Simulation summary

orthorhombic Ba1 La3 Mg4 (Pmmm); r2SCAN; average Bader volume of Ba: 33.3 Å³; average Bader volume of La: 34.0 Å³; average Bader volume of Mg: 33.5 Å³
tetragonal Ni4 Pt5 Zn1 (P4/mmm); r2SCAN; average Bader volume of Ni: 9.9 Å³; average Bader volume of Pt: 16.8 Å³; average Bader volume of Zn: 10.1 Å³
tetragonal C1 La2 Mg1 Sn1 (P4/mmm); r2SCAN; average Bader volume of La: 23.8 Å³; average Bader volume of Mg: 8.4 Å³; average Bader volume of Sn: 46.7 Å³; average Bader volume of C: 23.0 Å³
CaSc5Pd6 (Cmmm); r2SCAN; average Bader volume of Ca: 12.6 Å³; average Bader volume of Sc: 11.1 Å³; average Bader volume of Pd: 25.4 Å³
monoclinic Li3 Na1 Ni1 O6 Te1 (C2); r²SCAN+U; average Bader volume of Na: 6.8 Å³; average Bader volume of Li: 3.2 Å³; average Bader volume of Ni: 9.1 Å³; average Bader volume of Te: 8.5 Å³; average Bader volume of O: 14.0 Å³
orthorhombic Mn2 O13 P4 (C222<sub>1</sub>); r²SCAN+U; average Bader volume of Mn: 8.3 Å³; average Bader volume of P: 2.8 Å³; average Bader volume of O: 15.0 Å³
trigonal As1 N2 Pa2 (P-3m1); r2SCAN; average Bader volume of Pa: 18.3 Å³; average Bader volume of As: 26.5 Å³; average Bader volume of N: 13.1 Å³
monoclinic Ag2 Pt1 Sr5 (C2/c); r2SCAN; average Bader volume of Sr: 26.3 Å³; average Bader volume of Pt: 47.3 Å³; average Bader volume of Ag: 56.0 Å³